Computed values

At the r2SCAN level, orthorhombic Sr2IrPtCN [F222] shows a mean C–neighbor distance (2 nearest neighbors) of 1.867 angstrom. According to r2SCAN, monoclinic Mg3Ge2CN6 [C2/m] has a mean C–neighbor distance (2 nearest neighbors) of 1.235 angstrom and a mean Ge–neighbor distance (2 nearest neighbors) of 1.677 angstrom.